Calculated properties

When trigonal ordered Cd0.5Zn0.5Se in P3m1, trigonal is calculated with PBEsol, the lattice parameter a is 4.126 angstrom, the unit cell dimension c is 6.838 angstrom, the crystal density is 5.530 g/cm³, the mean distance to the closest neighbouring atom is 2.492 angstrom and the separation of the closest pair of atoms is 2.439 angstrom.
When Ni is calculated with LDA, the lattice parameter a is 3.423 angstrom. Experimentally, Ni (Fm-3m) has a = 3.524 Å (cubic).
We ran PBEsol on Pb substituting for Sn in β-Sn in I41/amd (3.12% Pb) and found that its lattice parameter a is 5.851 angstrom, its unit cell dimension c is 3.156 angstrom, its ⟨dNN⟩ (dopant site, 6-fold coordination) is 3.140 angstrom and its volume change per atom is 0.552 %.
We ran PBE on rocksalt InN and found that its lattice parameter a is 4.710 angstrom, its crystal density is 8.190 g/cm³, its mean distance to the closest neighbouring atom is 2.355 angstrom and its separation of the closest pair of atoms is 2.355 angstrom. In the lab, InN (P63mc) shows a density of 6.89 g/cm³ (298 K, Archimedean displacement).
We ran PBE on rhombohedral ordered Ga1.5Al0.5O3 in R3, rhombohedral and found that its lattice parameter a is 5.002 angstrom and its unit cell dimension c is 13.50 angstrom.
We ran r2SCAN on Nb_Mo in orthorhombic ordered W0.5Mo0.5N in Pmc2_1, orthorhombic (site fraction 1/8) and found that its lattice parameter a is 2.866 angstrom, its cell length b is 5.019 angstrom, its unit cell dimension c is 5.660 angstrom, its ⟨dNN⟩ (dopant site, 6-fold coordination) is 2.222 angstrom and its volume change per atom is 0.594 %.
We ran r2SCAN on P substituting for C in rock-salt VC in Fm-3m (1 in 16) and found that its lattice parameter a is 4.196 angstrom, its ⟨dNN⟩ (dopant site, 6-fold coordination) is 2.282 angstrom and its volume change per atom is 3.487 %.
When rock-salt ZrC in Fm-3m is calculated with PBE, the lattice parameter a is 4.711 angstrom, the crystal density is 6.559 g/cm³, the mean distance to the closest neighbouring atom is 2.355 angstrom and the mean C–neighbor distance (6 nearest neighbors) is 2.355 angstrom. Experimentally, it has a = 4.698 Å (cubic) and a density of 6730 kg/m³.